DFT results

According to HSE06, LuInSe₂ (space group Amm2) (remark: doubtful: the gap is so narrow that the bands may be inverted) has an average electron effective mass of 0.13 m_0. At the r2SCAN level, CaHfIrAl (space group F4̄3m) shows an average electron effective mass of 0.84 m_0. According to LDA, Cs₄Au₂SbAs (space group Amm2) has an average electron effective mass of 0.35 m_0. At the r2SCAN+rVV10 level, InCu₃S₂ (space group C2/m) shows an average electron effective mass of 0.36 m_0. According to MS2, CaAl2S4 (space group P-42m) has an average electron effective mass of 0.36 m_0. According to PBEsol, MgYInSiO6 (space group R3) has an average electron effective mass of 0.36 m_0. At the HSE06 level, Cd₃Hg₂SeTe₄ (space group R3m) shows an average electron effective mass of 0.05 m_0. At the r2SCAN level, Sr4Mg2Sb3As (space group Cm) shows an average electron effective mass of 0.33 m_0. At the PBEsol level, Li₂CuSbS₄ (space group I4̄) shows an average electron effective mass of 0.30 m_0. According to rVV10, V₄Se₄BrCl₃ (space group Cm) (remark: doubtful) has an average electron effective mass of 2.08 m_0. According to PBEsol, Pb₃Hf₂SnO₉ (space group P3m1) has an average electron effective mass of 0.35 m_0. At the PBEsol level, BaCdO₂ (space group P3₁21) shows an average electron effective mass of 0.41 m_0. At the PBEsol level, Sr₂Ga₂Al₂TeS₇ (space group Cm) shows an average electron effective mass of 0.38 m_0. At the r2SCAN+D4 level, LiHTe (space group Ama2) (remark: doubtful) shows an average electron effective mass of 0.58 m_0. According to PBEsol, YAgGe2S4 (space group P2/m) (remark: doubtful: the gap is so narrow that the bands may be inverted) has an average electron effective mass of 0.60 m_0. According to r2SCAN, Li₂CdSiSe₃Te (space group Cm) has an average electron effective mass of 0.20 m_0. According to r2SCAN+rVV10, ZrHfGeS₆ (space group P3m1) has an average electron effective mass of 0.50 m_0. According to r2SCAN, GaAl₂BN₄ (space group Pm) has an average electron effective mass of 0.41 m_0. According to r2SCAN, MgZn₂SSe₂ (space group Cmc2₁) has an average electron effective mass of 0.18 m_0. According to TASK, Rb₂BiOF₅ (space group I4mm) has an average electron effective mass of 2.00 m_0. According to mBEEF, Be₂ZnSSe₂ (space group Cmc2₁) (remark: doubtful) has an average electron effective mass of 0.48 m_0. According to r2SCAN+SOC, KBaBiI₆ (space group P312) (remark: doubtful) has an average electron effective mass of 1.09 m_0. At the PBEsol level, CsVCl₆ (space group R3̄) (remark: doubtful) shows an average electron effective mass of 2.15 m_0. According to TASK, CsRbLi₄BiSb (space group Pmm2) has an average electron effective mass of 0.30 m_0. According to PBEsol, Ag₄Cd₂Si₂SeS₇ (space group Pm) has an average electron effective mass of 0.17 m_0. According to PBEsol, GaAl₆P₂As₅ (space group R3m) has an average electron effective mass of 0.32 m_0. According to optB88-vdW, Na₂Cd₂SSe₂ (space group C2/m) has an average electron effective mass of 0.17 m_0. At the HSE12s level, Na₂MoO₂S₂ (space group C2/c) (remark: doubtful) shows an average electron effective mass of 1.52 m_0. At the PBEsol level, LiCa₂SbO (space group P4/mmm) (remark: doubtful: the gap is so narrow that the bands may be inverted) shows an average electron effective mass of 0.08 m_0. At the r2SCAN level, InGaAlSb₃ (space group Cm) shows an average electron effective mass of 0.04 m_0. At the BEEF-vdW level, CsAgH3 (space group I4/mmm) shows an average electron effective mass of 1.11 m_0. According to vdW-DF-cx, Ba₂CaSb₂ (space group P3̄m1) has an average electron effective mass of 0.18 m_0.